Simulation summary

crystal, symmetry, case, functional, remark, result
"SiO₂(101) (α-cristobalite, 4.9 single silanols/nm²)", -, "band of the O-H stretch of hydrogen-bonded OH bonded to Hf and Si (one mode per cell) at the reacting site before the step O-HfBr3* + NH3 → O-HfBr2(NH2)* + HBr (earlier: HfBr4 binds at O-H and loses Br as HBr), slab model with a cell area of 1.6 nm²", rev-vdW-DF2, -, average length of the stretching bonds 0.991 Å
"one H2 molecule on free-standing graphene with a 16-atom hole (four rings, fused as in pyrene) whose 10 rim atoms are replaced by O", -, -, RPBE-D3(0) on r²SCAN+rVV10 geometries, "r2SCAN+rVV10 missed its lab check on the few such cases measured; partly strain, at r2SCAN+rVV10's lattice constant", Ea for membrane permeation (from the physisorbed state) 0.012 eV
gas-phase dissociative ionization e⁻ + AlBr3(PMe3) → AlBr2(PMe3) + Br⁺ + 2 e⁻, -, -, CCSD(T)//ωB97X-D3(BJ), not checked against measurements, thermochemical reaction threshold ΔE(0 K) 16.20 eV
gaseous TaF4(NHtBu), -, name: (tert-butylamido)tetrafluorotantalum, binary-encounter-Bethe (BEB) theory on G0W0 levels//ωB97X-D3(BJ), not checked against measurements, electron-impact ionisation rate coefficient for Maxwellian electrons at kT = 2 eV 1.9e-16 m³/s; electron-impact ionisation rate coefficient for Maxwellian electrons at kT = 3 eV 2.1e-15 m³/s; electron-impact ionisation rate coefficient for Maxwellian electrons at kT = 5 eV 1.8e-14 m³/s; electron-impact ionisation rate coefficient for Maxwellian electrons at kT = 10 eV 1.2e-13 m³/s
a-InGaZnO (In:Ga:Zn = 1:1:2), -, "O atom (neighbours Ga at 1.83 Å (which has 4 O), In at 2.03 Å (4 O), In at 2.14 Å (6 O); 4.2 Å from the defect) at an O vacancy holding one H (charge 0; as H on metal; the missing O was bonded to 1 In and 2 Zn; nearest metals Zn at 1.7 Å, Zn at 2.0 Å, In at 2.3 Å, Zn at 3.0 Å and Zn at 3.1 Å)", HSE06 on r²SCAN geometries, a learned potential made the glass; this form is never the stable one in HSE06, s-orbital spin population in the atom's PAW sphere 0.005 electrons; on-site p spin magnetisation within the PAW radius 0.057 electrons
"HfO₂(001) (monoclinic, hydroxylated, bridging OH at 7.6 nm⁻²)", -, "O atom (bonded to H and C, and to Hf of the surface; donating an H bond to O) of intact adsorbed MeOH, θ = 0.95 nm⁻²", r²SCAN on r²SCAN+rVV10 geometries, -, ground-state q_Bader(O) -1.25 e; q_Bader(O) with the core hole (hole charge included) -0.78 e; extra electrons in the adsorbate's Bader volumes with the core hole relative to the ground state (overestimate of charge transfer) 0.18
Zn4SeS3, P-43m, "N on S's site, an ordered alloy", G0W0 from r²SCAN + r²SCAN relaxation energies, not converged with the cell's size; may be too deep; the host's gap may be too narrow; not checked against measurements, (0/-) CTL above the VBM 0.24 eV
third transition state in the aqueous oxidation of the Ge-Ge bond of GeH(OH)2-GeH3 (a cluster model of germanium) by H2SO5, -, "3 further explicit waters, etchant at 1 mol/L, its parts already together, multistep oxidation; at this point: 2 Ge-O bonds form, Ge-Ge breaks and O-O breaks", ωB97M-V/SMD//B3LYP-D4, "probably too high, as this functional overestimates saddles with a long O-O bond", Wiberg bond index (WBI) for the Ge-Ge bond to the departing group 0.64; q_IAO(central Ge) 1.13 e; charge of the departing Ge atom in the intrinsic atomic orbital basis 0.37 e; Wiberg bond index (WBI) for the incipient Ge–O bond 0.08
bixbyite In2O3, Ia-3, "Mg on In's site next to Si on In's site, charge +1, spin 1/2, on the In site with 6 O at a mean 2.18 Å and the In site with 6 O at a mean 2.19 Å, about C1 symmetry, nucleus: O with 1 Mg at 2.13 Å and 2 In at 2.13 to 2.24 Å, with the most spin", DD-PBE0 on HSE06 geometries, "a lower, rearranged state exists", a_iso(¹⁷O) -47.8 MHz; ¹⁷O dipolar hyperfine coupling T (A∥ = a_iso + 2T) -128 MHz; quadrupolar coupling constant χ of oxygen-17 -13.6 MHz; spin-up minus spin-down electron count in the atom's Voronoi cell 0.859 electrons
HfS₂ (P-3m1) with 2.08% N substitution for S (6.2×10²⁰ cm⁻³), -, "bulk layered structure, periodically repeated neutral impurities, r2SCAN+rVV10 lattice of the pure host, spin-orbit coupling not included", TASK on r²SCAN+rVV10 geometries, the same calculation in HSE06 missed its lab check, "m*h,opt 0.979 mₑ; unscreened free-carrier plasma energy 0.935 eV"
the gas-phase ion-pair formation e⁻ + PhNMe2 → C8H10N⁺ (SMILES [CH2]N(C)c1ccccc1) + H⁻ + e⁻, -, "parent molecule: N,N-dimethylaniline", CCSD(T)//ωB97X-D3(BJ), not checked against measurements, thermochemical reaction threshold ΔE(0 K) 8.65 eV
the reaction 2 [AlH(CH3)2]2(g) + 1/3 [CuI]3(g) → CuAl(s) + 2 Al(CH3)3(g) + Al(CH3)2I(g) + 2 H2(g), -, -, optB88-vdW//rev-vdW-DF2, "this method missed its lab check, putting depositions too far uphill", "reaction energy (electronic) 0.13 eV; free energy change of the reaction at 200 °C, 1 bar of each gas -1.79 eV; free energy change of the reaction at 300 °C, 1 bar of each gas -2.15 eV; free energy change of the reaction at 400 °C, 1 bar of each gas -2.52 eV"
C* on Rh(100), -, -, rev-vdW-DF2, -, q_Bader(ads) -0.55 e; ΔΦ (after minus before adsorption) at one adsorbate per 1.16 nm² 0.05 eV; highest adsorbate normal-mode frequency (harmonic approximation) 532 cm^-1
a bilayer of PtSSe (S-Pt-Se from the bottom) on SnS2 in AbC BcA stacking, -, "sites lettered from the bottom, anions in capitals, strained to a common lattice", rev-vdW-DF2, not checked against measurements, "Δφ (electrostatic potential in vacuum, above minus below) 662.4 mV; interlayer shear mode (SM) frequency for rigid layers 18.3 cm^-1; rigid-layer breathing mode frequency 32.5 cm^-1"
Ru(10-10) with 1.1 F per nm² on its terrace, -, "etch step *RuO2F + *F → RuO2F2(g) (the Ru is an adatom, and takes F from the terrace), 0.92 nm² cell", rev-vdW-DF2//r²SCAN+rVV10, not checked against measurements; its electronic state is in doubt; r2SCAN+rVV10's magnetism here may be an artefact, E_des(product) 5.49 eV; energy cost of releasing the gaseous product from its lowest adsorbed form found 6.41 eV
vitreous GeO₂, -, "one H2O molecule, at rest in the lowest-energy site of one cell, centered 2.5 Å from the nearest atom of the pristine glass, shortest contact H–O 2.04 Å", r²SCAN+rVV10, a learned potential made the glass, highest harmonic vibrational wavenumber of the guest in the rigid glass 3540 cm^-1; 2nd largest harmonic wavenumber of the guest species with the host immobilized 3460 cm^-1; 3rd highest harmonic vibrational wavenumber of the guest in the rigid glass 1590 cm^-1; harmonic vibrational frequency of the guest's 4th highest mode with the glass atoms frozen 820 cm^-1; harmonic vibrational frequency of the guest's 5th highest mode with the glass atoms frozen 640 cm^-1; harmonic vibrational frequency of the guest's 6th highest mode with the glass atoms frozen 440 cm^-1
gas-phase ligand exchange NiCp(NO) + AlH3 → NiH(NO) + AlH2Cp, -, -, PBE0-D3(BJ)//ωB97X-D3(BJ), not checked against measurements; spin-contaminated, "TS enthalpy at 298 K relative to separated reactants (singlet pathway, step 1 of 2) -20.4 kJ mol⁻¹"
amorphous In-Zn-O with In:Zn = 1:3, -, "O atom (of a hydroxyl; neighbours Zn at 2.01 Å (which has 4 O), Zn at 2.01 Å (5 O), Zn at 2.04 Å (4 O); H at 0.971 Å; 0.97 Å from the defect) at interstitial H (charge +1; as a hydroxyl; nearest metals Zn at 2.2 Å, Zn at 2.3 Å, Zn at 2.5 Å, Zn at 2.7 Å and Zn at 2.7 Å)", LAK with a full core hole on r²SCAN geometries, such values missed their lab check; a learned potential made the glass, O K-edge absorption onset shift relative to the same atom without the defect 1.74 eV; centre-of-gravity shift of the O K-edge absorption spectrum with respect to the same atom in the defect-free cell 0.82 eV
4H-silicon carbide, -, "Ga(Si)–Be(Si) center, 4H polytype, charge 0, spin 1/2, on the hexagonal site of Si and the hexagonal site of Si, about C1 symmetry, nucleus: C with 1 Be at 1.83 Å, 2 Si at 1.84 to 1.86 Å and 1 Ga at 2.09 Å, 3.1 Å from the atom with the most spin", r²SCAN on HSE06 geometries, not fully relaxed; probably depends on the cell's size; in a test radical the isotropic part was over 25% off the all-electron value, carbon-13 contact hyperfine coupling 11.5 MHz; dipolar ¹³C hyperfine coupling constant T (A∥ = a_iso + 2T) 6.77 MHz
O_i in the interface region of Al₂O₃ on Ga-terminated GaAs(001), -, "8.1 Å into the GaAs from interface 2, the lower cation-terminated (001) face of GaAs against Al2O3, bonded to 1 As + 1 Ga at charge 0, bonded to 4 Ga at charge -2", HISS, one site in one model; one charge is only metastable; the same calculation in HSE06 missed its lab check, 0/-1 CTL relative to the GaAs VBM 2.70 eV
amorphous Ga-Zn-O with Ga:Zn = 2:1, -, "O atom (bonded to 3 Ga at 1.84 to 1.90 Å), pristine, quenched model 8", r2SCAN, such values missed their lab check; a learned potential made the glass, oxygen-17 quadrupolar coupling C_Q 4.34 MHz; quadrupolar asymmetry 0.53
zinc-blende Ge₀.₅Si₀.₅, -, Ce replacing Ge, HSE06, a charge may not be stable; not converged with the cell's size; not checked against measurements, emission FWHM at 300 K for electron capture in charge state 0 0.27 eV
reaction HCl* → Cl* + H* on Al-terminated γ-TiAl(110) precovered with 11.0 Cl per nm², -, periodic surface cell of 1.37 square nanometres, harmonic transition-state theory on optB88-vdW//rev-vdW-DF2, "the same calculation in rev-vdW-DF2 missed its lab check on clean surfaces' barriers; the surface itself rearranges; the layer rearranges into a lower form than its reference; the layer has a lower arrangement that the search missed; counts from the reactant's rearranged layer; the top may be too high, as its layer is in a higher form than the reactant's; may include a further rebuilding of the surface; the layer is metastable", log10(kf/s⁻¹) at 200 °C -13.6; log10(kf/s⁻¹) at 300 °C -9.3; log10(kf/s⁻¹) at 400 °C -6.2
"(0001) surface of GaN, hydrogen-terminated away from the reaction site", -, "reaction GeH4(g) + NH2* → NH(GeH3)* + H2(g) (exchange with a surface group; the two bonds swap partners) at a surface Ga atom, H-covered to 0.75 monolayer, next to an H-covered Ga, 1.05 nm² periodic surface cell", HSE06-D3(BJ)//r²SCAN+rVV10, not checked against measurements; the surface rearranged as it relaxed, "energy of adsorption before reaction, with negative values for bound states -0.71 eV; reaction energy from separated reactants to separated products -0.09 eV; energy of the adsorbed products relative to the separated reactants, before desorption -0.34 eV; energy required to desorb the gaseous product 0.26 eV"